formula	space group	system	theory	remark	result
cadmium selenide	P6$_{3}$mc, hexagonal	substitutional In solute on the Cd site at the (0001) deformation fault (I2), charge state +1, relative to its bulk site on the lower-energy side of the polar fault	r²SCAN (VASP)	not checked against measurements; uncertain by about 0.01 eV from the potential step across the fault	E$_{site}$ at d = 0.4 Å from the fault center (cation-face side, cubic layer) 0.026 eV; E$_{site}$ (cubic stacking, 3.1 Å from the fault midplane toward the anion face) 0.003 eV; E$_{seg}$ (hexagonal stacking, 4.0 Å from the fault midplane toward the cation face) 0.047 eV; E$_{seg}$ (hexagonal stacking, 11.1 Å from the fault midplane toward the cation face) 0.051 eV
silver	Fm$\bar{3}$m, cubic	Ag vacancy at the (111) coherent twin boundary, vs. its position in the bulk host	r²SCAN (VASP)	not checked against measurements	site energy at 0.0 Å from the fault center (hexagonal stacking) -0.001 eV; E$_{site}$ at d = 2.4 Å from the fault center (cubic layer) -0.001 eV; E$_{site}$ at d = 4.8 Å from the fault center (cubic layer) 0.002 eV